Calculated properties

Calculations on CHCC(ads) → CH(ads) + C2(ads) on TaSi2(10-12) with Si termination with harmonic transition-state theory on r2SCAN+rVV10//rev-vdW-DF2 (remark: the same calculation in rev-vdW-DF2 missed its lab check on barriers; the surface itself rearranges) yield a log10 of the forward rate constant in s⁻¹ (200 °C) of -2.2, a log10 of the forward rate constant in s⁻¹ (300 °C) of 0.4 and a log10 of the forward rate constant in s⁻¹ (400 °C) of 2.3.

Calculations on Er on Si's site in diamond cubic Si (space group Fd-3m) with hybrid DFT (HSE06) (remark: not checked against measurements) yield a highest stable charge of 1 e and a lowest stable charge of -1 e.

Calculations on gaseous MoH2Cl2⁺ (quartet, rearranged, cation of: dichlorodihydridomolybdenum) with ωB97X-D3(BJ) (remark: a ground state's spin is unsure) yield a Hirshfeld charge on the Mo atom of 0.85 e, a least positive Hirshfeld charge on one H atom of 0.10 e, a most positive Hirshfeld charge on one H atom of 0.11 e, a Hirshfeld charge on each Cl atom of -0.03 e, a Hirshfeld spin population on the Mo atom of 2.58 and a lowest Hirshfeld spin population on one H atom of 0.04.

With DFT (r2SCAN), we obtain for H bound to the Si vacancy in IrSi (space group Pnma, No. 62) (hydrogen with 2 Ir in its first coordination shell) a shortest H-Ir distance of 1.73 Å and a distance of H from the nearest ideal Si site (a vacated one) of 0.98 Å.